At the r2SCAN meta-GGA level, hcp Mg (P63/mmc, no. 194) shows a maximum phonon energy of 33 meV.
According to r2SCAN meta-GGA, Ti5Ru4Zn (P4/mmm, no. 123) has a maximum phonon energy of 46 meV.
At the PBEsol on HSE06 bands+SOC level, electrons in FeSi-type RuSi (P213) shows a maximum phonon energy of 59 meV.
At the r2SCAN meta-GGA level, TmIrSn (P-62m, no. 189) shows a maximum phonon energy of 24 meV.
According to PBEsol on HSE06 bands+SOC, valence-band holes in γ-GaSe has a maximum phonon energy of 38 meV.
At the r2SCAN meta-GGA level, B20 RhSn shows a maximum phonon energy of 27 meV.
According to r2SCAN meta-GGA, La3InGa2 (P4/mmm, no. 123) has a maximum phonon energy of 21 meV.
At the r2SCAN meta-GGA level, Sr2Pd6As3 (P-62m, no. 189) shows a maximum phonon energy of 29 meV.
According to r2SCAN meta-GGA, Pd2As (Cmc21, no. 36) has a maximum phonon energy of 29 meV.
According to r2SCAN meta-GGA, Pd3Te2 (Cmcm, no. 63) has a maximum phonon energy of 22 meV.
According to PBEsol on HSE06 bands+SOC, free carriers (electrons) in chalcopyrite AgAlTe2 has a maximum phonon energy of 41 meV.
According to r2SCAN meta-GGA, La3NiPt2In3 (P-62m, no. 189) has a maximum phonon energy of 24 meV.
According to r2SCAN meta-GGA, La12Ni6Si (Im-3, no. 204) has a maximum phonon energy of 20 meV.
According to r2SCAN meta-GGA, Zr2N (I41/amd, no. 141) has a maximum phonon energy of 66 meV.
According to r2SCAN meta-GGA, Ni2AlSi (P63/mmc, no. 194) has a maximum phonon energy of 52 meV.
According to r2SCAN meta-GGA, BaPt3Cu2 (P6/mmm, no. 191) has a maximum phonon energy of 31 meV.
At the r2SCAN meta-GGA level, Sc3NiPd2 (P4/mmm, no. 123) shows a maximum phonon energy of 35 meV.
According to r2SCAN meta-GGA, Cu3Si (Pmmn, no. 59) has a maximum phonon energy of 40 meV.
According to r2SCAN meta-GGA, Nb3B2 (P4/mbm, no. 127) has a maximum phonon energy of 80 meV.
At the r2SCAN meta-GGA level, Ni3P (Cmcm, no. 63) shows a maximum phonon energy of 56 meV.
At the r2SCAN meta-GGA level, Heusler LuCu2In (Fm-3m, no. 225) shows a maximum phonon energy of 22 meV.
At the r2SCAN meta-GGA level, Mg2PtSi (P63/mmc) shows a maximum phonon energy of 51 meV.
At the PBEsol on HSE06 bands+SOC level, electrons in wurtzite MgTe (P63mc) shows a maximum phonon energy of 36 meV.
According to r2SCAN meta-GGA, Ca2Ni12P7 (P-6, no. 174) has a maximum phonon energy of 53 meV.